DFT (PBEsol) run on rutile TiO2 with 2 La for Ti and 1 W for Ti in 8 formula units, lowest arrangement found, stress-free, space group P1, the ideal rutile cell's axes a ≤ b (remark: not checked against measurements; the rutile cell is partly reconstructed; undoped rutile TiO2 comes out much too soft; includes local shifts around the defects) finished: average polar displacement of Ti along a = 0.057 Å, average Ti polar off-centering along b = 0.077 Å, mean Ti polar displacement along the c axis = 0.233 Å, ionic polarisation using formal charges = 30.7 μC cm⁻²
DFT-LDA run on anatase TiO2 co-doped with 1 Ga and 1 P on Ti sites per 16 formula units, relaxed to zero stress, lowest-energy configuration sampled, SG P1, axes as in ideal anatase, a ≤ b (remark: not checked against measurements; includes local shifts around the defects) finished: average polar displacement of Ti along a = 0.007 Å, average Ti polar off-centering along b = 0.006 Å, mean Ti polar displacement along the c axis = 0.013 Å
r2SCAN+rVV10 run on anatase TiO2 with 2 Sc for Ti and 1 O vacancy in 8 formula units, lowest arrangement found, stress-free, space group P1, the ideal anatase cell's axes a ≤ b (remark: not checked against measurements; the anatase cell is probably only metastable; the anatase cell is partly reconstructed; an anion lies between two sites, so this means little; includes local shifts around the defects) finished: average polar displacement of Ti along a = 0.057 Å, average Ti polar off-centering along b = 0.012 Å, mean Ti polar displacement along the c axis = 0.085 Å, ionic polarisation using formal charges = 14.5 μC cm⁻²
r2SCAN+rVV10 run on Gd-substituted rutile TiO2 (8-f.u. supercell, 2 Gd_Ti, 1 oxygen vacancy), energetically most favorable arrangement found, stress-free (C2), referred to the ideal rutile cell with a ≤ b (remark: not checked against measurements; undoped rutile TiO2 comes out much too soft; includes local shifts around the defects) finished: average polar displacement of Ti along a = 0.085 Å, average Ti polar off-centering along b = 0.085 Å, mean Ti polar displacement along the c axis = 0.000 Å, ionic polarisation using formal charges = 9.9 μC cm⁻²